Simulation summary

Calculations on cubic MgAg(110) on a cubic SiGe(110) substrate with r2SCAN+rVV10 with HSE06 band edges (remark: this method failed a lab check: a barrier's change between two metals on one substrate) yield a φBn of 0.73 eV and a φBp of 0.28 eV.
Calculations on P63/mmc Co(0001) on R-3 MgTiO3(0001) with r2SCAN+rVV10 (remark: this method failed a lab check: work of separation) yield an interface separation energy of 0.84 J m-2.
Calculations on the interface of MgTe0.25Se0.75 with ZnTe0.875Se0.125 (substrate: InP(110)) with HSE06 + SOC yield a conduction band lineup (ZnTe0.875Se0.125 measured from MgTe0.25Se0.75) of 0.204 eV, a valence band lineup (MgTe0.25Se0.75 measured from ZnTe0.875Se0.125) of -1.137 eV, a computed Eg(MgSe0.75Te0.25) of 2.843 eV and a computed Eg(ZnSe0.125Te0.875) of 1.911 eV.
Calculations on the crystalline Ir3W/a-HfO2 interface, with 7 interfacial O atoms per nm² with r2SCAN with HSE06 band edges (remark: a learned potential made the glass; doubtful) yield a φBp of 2.32 eV.
With r2SCAN+rVV10 with HSE06 band edges, we obtain for rock-salt MgO(100) on top of hexagonal CuAlO2(10-10) a valence band lineup (MgO measured from CuAlO2) of -0.12 eV and a conduction band lineup (MgO measured from CuAlO2) of 3.07 eV.
With r2SCAN+rVV10, we obtain for the fcc Rh(111)/Ruddlesden-Popper Ba2ZrS4(001) interface (remark: this method failed a lab check: work of separation) an interface separation energy of 1.73 J m-2.
Calculations on the interface of Ga0.9375Al0.0625N with Ga0.6875Al0.3125N (substrate: ZnO(0001)) with HSE06 + SOC yield a conduction band lineup (Ga0.6875Al0.3125N measured from Ga0.9375Al0.0625N) of 0.272 eV, a computed Eg(Al0.0625Ga0.9375N) of 3.141 eV and a computed Eg(Al0.3125Ga0.6875N) of 3.553 eV.
Calculations on the interface of β-Ga1.75In0.25O3 with β-Ga1.75Al0.25O3 (substrate: β-Ga1.75In0.25O3(001)) with a dielectric-dependent hybrid + SOC yield a conduction band lineup (β-Ga1.75Al0.25O3 measured from β-Ga1.75In0.25O3) of 0.282 eV, a computed Eg(β-Ga1.75In0.25O3) of 4.739 eV and a computed Eg(β-Ga1.75Al0.25O3) of 4.956 eV.